[transition-state theory on PBEsol] single Al atom adsorbed on Mo(100) (remark: the same calculation in r2SCAN+rVV10 missed its lab check on barriers): rate per path of hopping in the easiest direction (25 °C) = 1.1e-09 s⁻¹, rate per path of hopping in the easiest direction (100 °C) = 2.6e-05 s⁻¹, rate per path of hopping in the easiest direction (250 °C) = 2.5 s⁻¹, rate per path of hopping in the easiest direction (400 °C) = 1500 s⁻¹
[transition-state theory on RPBE with r2SCAN+rVV10's prefactor] isolated Ru adatom on Cu(110) under 1.5% biaxial compressive strain (remark: not checked against measurements; the prefactor is assumed, and may be tenfold off): rate per path of hopping in the easiest direction (25 °C) = 3.4e+08 s⁻¹, rate per path of hopping in the easiest direction (100 °C) = 2.4e+09 s⁻¹, rate per path of hopping in the easiest direction (250 °C) = 2.1e+10 s⁻¹, rate per path of hopping in the easiest direction (400 °C) = 7.1e+10 s⁻¹
[transition-state theory on r2SCAN+rVV10] single C atom adsorbed on Ag(111) (remark: this method missed its lab check on barriers): rate per path of hopping in the easiest direction (25 °C) = 1.6e+10 s⁻¹, rate per path of hopping in the easiest direction (100 °C) = 5.8e+10 s⁻¹, rate per path of hopping in the easiest direction (250 °C) = 2.5e+11 s⁻¹
[transition-state theory on PBEsol] single C atom adsorbed on Al(111) (remark: the same calculation in r2SCAN+rVV10 missed its lab check on barriers; the prefactor is assumed, and may be tenfold off): rate per path of hopping in the easiest direction (25 °C) = 500 s⁻¹, rate per path of hopping in the easiest direction (100 °C) = 67000 s⁻¹, rate per path of hopping in the easiest direction (250 °C) = 1.9e+07 s⁻¹, rate per path of hopping in the easiest direction (400 °C) = 4.8e+08 s⁻¹
[transition-state theory on r2SCAN+rVV10] isolated Cu adatom on 2 ML of pseudomorphic Ru on Ir(111) (remark: not checked against measurements; the program warned about an electronic state; the added element's arrangement is assumed; only a scale, as the barrier is under 3 kT): rate per path of hopping in the easiest direction (250 °C) = 1.4e+11 s⁻¹, rate per path of hopping in the easiest direction (400 °C) = 2.5e+11 s⁻¹
[transition-state theory on RPBE] a single Ti adatom on Ni(111) (remark: the same calculation in r2SCAN+rVV10 missed its lab check on barriers; only a scale, as the barrier is under 3 kT): rate per path of hopping in the easiest direction (250 °C) = 2e+11 s⁻¹, rate per path of hopping in the easiest direction (400 °C) = 3.7e+11 s⁻¹
[transition-state theory on rev-vdW-DF2 with r2SCAN+rVV10's prefactor] a single Mn adatom on bare TiN(100) (remark: the same calculation in r2SCAN+rVV10 missed its lab check on barriers): rate per path of hopping in the easiest direction (25 °C) = 5.6e+07 s⁻¹, rate per path of hopping in the easiest direction (100 °C) = 4.4e+08 s⁻¹, rate per path of hopping in the easiest direction (250 °C) = 4.6e+09 s⁻¹, rate per path of hopping in the easiest direction (400 °C) = 1.7e+10 s⁻¹
[transition-state theory on r2SCAN+rVV10] lone copper adatom on a pseudomorphic Re monolayer film on Ru(0001) (remark: not checked against measurements; the added element's arrangement is assumed; only a scale, as the barrier is under 3 kT): rate per path of hopping in the easiest direction (400 °C) = 1.9e+11 s⁻¹